First-principles data

Within the study of doping limits (r2SCAN, against HSE06's band edges), the magnesium cadmium sulfide Mg2CdS3 in Fdd2, No. 43 is found to have an n-type pinning energy below the CBM of -0.23 eV, a Fermi-level limit for hole doping, measured upward from the top of the valence band of 0.40 eV and a doping limit (lesser of n-type and p-type) of -0.23 eV.

SiSe2 (silicon(IV) selenide) in P2_1/c, No. 14 was studied in the study of doping limits (r2SCAN+rVV10, against HSE06's band edges), where its n-type pinning energy below the CBM equals -0.35 eV.

the mercury zinc sulfide HgZn2S3 in Fdd2, No. 43 was studied in the study of doping limits (r2SCAN, against HSE06's band edges), where its n-type pinning energy below the CBM equals 0.08 eV, its Fermi-level limit for hole doping, measured upward from the top of the valence band equals -0.08 eV and its doping limit (lesser of n-type and p-type) equals -0.08 eV.

Within the study of doping limits (r2SCAN+rVV10, against HSE06's band edges), GeSb2Te4 (GST-124) in R3m, No. 160 is found to have an n-type pinning energy below the CBM of 0.62 eV and a Fermi-level limit for hole doping, measured upward from the top of the valence band of -0.13 eV.